Simulation summary

At the DFT (r2SCAN) level, Bi impurity in zirconium carbide (No. 225) (rich limits from the elemental reference phases or the onset of spontaneous vacancy formation, neglecting secondary compound phases) (remark: this method missed its lab check) shows an equilibrium activation energy Q for diffusion via C vacancies in the Zr-rich limit, measured from its lowest-energy site of 3.42 eV and an equilibrium activation energy for diffusion by the C vacancy mechanism, relative to its most stable site (C-rich limit) of 5.50 eV.